Q: What does MS1 give for SrPtGe [P2₁3, No. 198]?
A: The near-Fermi-level density of states (DOS, window half-width ≈ 0.4 eV) is 0.262 states/eV per atom.

Task: estimate the GGA-PBEsol result for Hf4Ir4Co2Ni2AlGa3 [Fmm2].
Answer: theoretical density 13.92 g/cm^3, mean NN distance 2.649 Å, lattice constant a 8.706 Å, b 8.707 Å, c 12.30 Å and mean bond length at the Al site for 8-fold coordination 2.639 Å